DFT results

bare monoclinic HfO2(-111), surface Hf atom (bonded to 6 O, and to C of the adsorbate; 0.9 Å below the adsorbate-free surface's top heavy atom) beside intact adsorbed AlMe2(OiPr), coverage 0.76 per nm² by PBEsol ΔSCF on r2SCAN+rVV10 geometries (remark: its lab check passed, but had no case like this; less sure for a transition metal in a compound) → Hf 4f7/2 binding energy shift relative to the substrate peak 0.16 eV